DFT results

| Crystal | Case | Method | Remark | Segregation energy relative to a substitutional site in bulk NiSi (negative = favorable segregation) [eV] |
|---|---|---|---|---|
| Mo replacing Si at the (101) twin boundary in NiSi with the MnP structure | solute swapped for a Si atom 3.2 Å from the plane of the boundary, one per 1.01 nm² of boundary area | r2SCAN meta-GGA | not checked against measurements | -0.26 |
| substitutional P on an Ni site at the coincidence interface between Pnma NiSi(010) and Ta-terminated WC-type TaN(0001) | substituting for Ni 0.8 Å from the interface plane, one solute atom per 1.42 nm², matched at 5:19 surface cells, rotated by 7.4°, TaN strained by 3.5% and -3% | r2SCAN meta-GGA | not checked against measurements; an idealized interface, with no sites tried inside the TaN | -1.93 |